Computed values

| crystal | space group | case | method | remark | result | expt. |
|---|---|---|---|---|---|---|
| rhombohedral barium bismuthate | - | Mg(Bi) defect (site 1 of 2), sublattice concentration 1/6 | PET-OMat-S+D3(BJ) (machine-learned potential) | - | energy of substitution -2.2 eV | - |
| GaFrS2 | C2/c, No. 15 | (001)-oriented surface, 8.2 Å thick film | DFT-PBEsol | - | VBM depth below vacuum 5.3 eV | - |
| Ca2Ni3CuSi2 | P3m1 | (11-20) surface, 6.0 Å film | DFT-r2SCAN | - | γ_surf 1.5 J m-2 | - |
| Pt14MoV | P4/mmm, No. 123 | - | TASK | - | N(E) within ~0.4 eV of EF 0.944 states/eV per atom; spin polarization ratio near the Fermi energy 18.00 %; highest spin moment of any atom 1.869 μ_B | - |
| silver arsenate | P-43n, No. 218 | Hg(Ag) defect, sublattice concentration 1/12 | r²SCAN+rVV10 | - | N(E) within ~0.4 eV of EF 0.063 states/eV per atom | - |
| Pt3SSe3Te2 | Cm, No. 8 | (010)-oriented surface, 7.8 Å thick film | SG4 | - | theoretical E_gap 0.0 eV | - |
| Ni4Fe3Mn3 | P4/mmm, No. 123 | (110)-oriented surface, 6.9 Å thick film | DFT-HSE06 | - | N(E) within ~0.2 eV of EF 0.286 states/eV per atom; spin polarization ratio near the Fermi energy -17.26 %; highest spin moment of any atom 4.277 μ_B | - |
| CuTiZr | - | slab model of the (110) surface, t ≈ 9 Å, outermost Cu atoms replaced with Li | DFT-PBEsol | - | ⟨dNN⟩ 2.730 Å; distance between the outermost atomic planes 9.145 Å; shortest interatomic distance between a substituted site and the remainder of the film 3.058 Å | - |
| PdAuIn | R-3m | (11-20) surface, 6.6 Å film | rev-vdW-DF2 | - | N(E) within ~0.2 eV of EF 0.352 states/eV per atom | - |
| Pd8As2P | C2/m | (100) surface, 20.2 Å film | DFT-HSE06 | - | N(E) within ~0.2 eV of EF 0.293 states/eV per atom | - |
| GaHf5Sb3 | P6_3/mcm, No. 193 | - | optB88-vdW | - | N(E) within ~0.4 eV of EF 0.423 states/eV per atom | - |
| MoWNb | C2/m, No. 12 | (001)-oriented surface, 9.0 Å thick film | DFT-r2SCAN | - | ⟨dNN⟩ 2.660 Å; slab thickness between the outermost nuclei 8.110 Å; smallest interatomic separation 2.608 Å | - |
| MnMgRbCsF6 | Pmmm, No. 47 | - | rSCAN | doubtful: it includes the strain energy of another functional's geometry | enthalpy of mixing ΔH_mix from the P4/mmm end members Rb2MgMnF6 and Cs2MgMnF6 2.074 meV atom⁻¹ | - |
| U2S3OCl4 | R3m | - | rVV10 | - | E_f -1.6 eV per atom | - |
| SnGe3Si6 | I-4m2, No. 119 | In(Si) defect (next to 2 Ge and 2 Si), sublattice concentration 1/30 | DFT-PBEsol | doubtful | energy of substitution 0.7 eV | - |
| IrF4 | Fdd2 | (010) surface, 14.3 Å film | PET-OMat-S (machine-learned potential) | - | γ_surf 0.6 J m-2 | - |
| Ti2B3 | Cmcm, No. 63 | neutral V(B) defect (site 1 of 3), 50-atom supercell, B-rich conditions | PET-OMat-S (machine-learned potential) | - | defect formation enthalpy ΔHf 3.1 eV | - |
| CrBaS2 | P4/nmm, No. 129 | (100)-oriented surface, 6.8 Å thick film | DFT-r2SCAN | doubtful: it includes the strain energy of another functional's geometry | γ_surf 0.6 J m-2 | - |
| FeTa4P | P4/mcc, No. 124 | - | AM05 | - | N(E) within ~0.4 eV of EF 0.838 states/eV per atom | - |
| GaCu2Pt5 | Pbam, No. 55 | (100)-oriented surface, 13.4 Å thick film | DFT-r2SCAN | - | ⟨dNN⟩ 2.575 Å; slab thickness between the outermost nuclei 12.59 Å; smallest interatomic separation 2.468 Å | - |
| PdHfSb | Pnma, No. 62 | (010)-oriented surface, 6.5 Å thick film | PET-MAD-S 1.6 (machine-learned potential) | - | γ_surf 1.2 J m-2 | - |
| silicon carbide | Amm2, No. 38 | (010)-oriented surface, 15.7 Å thick film | DFT (LDA) | - | work function 4.5 eV | SiC (hexagonal (listed as wurtzite), P63mc): work function = 4.4 eV |
| rhombohedral lithium niobate | R3c, No. 161 | Pt(Li) defect, sublattice concentration 1/14 | optB86b-vdW | - | M_tot per cell 0.998 μ_B; highest spin moment of any atom 0.714 μ_B | - |
| Ir5Cr | Amm2, No. 38 | neutral Cr(Ir) defect (site 1 of 5), 36-atom supercell, Cr-rich conditions | DFT-PBEsol | - | defect formation enthalpy ΔHf -0.8 eV | - |
| CoFe6 | I4/mmm, No. 139 | (110)-oriented surface, 7.9 Å thick film | DFT-r2SCAN | - | γ_surf 2.6 J m-2 | - |
| zirconium germanate | I4_1/a, No. 88 | Mn(Ge) defect, sublattice concentration 1/4 | DFT-r2SCAN | - | M_tot per cell 3 μ_B; highest spin moment of any atom 2.520 μ_B | - |
| Mo2SSe3 | Pmc2_1, No. 26 | two-dimensional crystal, 2-layer | rVV10 | doubtful | VBM depth below vacuum 5.6 eV | - |
| Ta5HfC6 | P-3m1, No. 164 | neutral V(Hf) defect, 48 atoms/cell | r²SCAN+SOC | - | N(E) within ~0.4 eV of EF 0.278 states/eV per atom | - |
| AuCs4Br3 | Cmmm, No. 65 | neutral V(Br) defect (site 2 of 2), 32 atoms/cell | DFT-HSE06 | - | average outward relaxation of the first-neighbor shell around the defect 0.058 Å; largest host-atom relaxation distance 0.076 Å | - |
| Sc3P2 | Pnma, No. 62 | - | HSE12 | - | N(E) within ~0.4 eV of EF 0.394 states/eV per atom | - |
| Ce2Ru2Al | - | (010) film, about 10 Å thick | HSE12s | - | work function 2.6 eV | - |
| Zn3Fe4 | - | slab model of the (001) surface, ~10 Å slab cut parallel to {100} of the cubic parent structure, with Hg occupying the outermost Zn sites | DFT-HSE06 | doubtful | work function 4.3 eV | - |